wurtzite-derived Mg2PN3, point defect Cd_P, 25% Cd
functional: DFT-PBEsol
net spin moment of the cell: 3 μB
largest spin moment on one atom: 0.640 μB

tetragonal UGeTe (I4/mmm), point defect Nb_U, 25% Nb
functional: HISS
net spin moment of the cell: 5.628 μB
largest spin moment on one atom: 1.915 μB

thortveitite (Sc2Si2O7), point defect Bi_Si, 1 in 8
functional: DFT-r2SCAN
net spin moment of the cell: 1 μB
largest spin moment on one atom: 0.357 μB

monoclinic Lu2Ti2O7 (C2/m), point defect v_Ti^{0}, 33-atom cell
functional: SOGGA
net spin moment of the cell: 4 μB
largest spin moment on one atom: 0.724 μB